Calculated properties

crystal & space group & system & method & remark & ΔE_B(Mo 3d) relative to the perfect crystal [eV] \\
\hline
molybdenite (MoS2) & No. 194 & substitutional selenium impurity at the sulfur site, 2H polytype, at the measured lattice, charge 0, atom: Mo with 5 S at 2.40 Å and 1 Se at 2.52 Å, 2.5 Å from the defect & HSE06 ΔSCF on r²SCAN geometries & such values missed their lab check, which had only other elements & -0.08 \\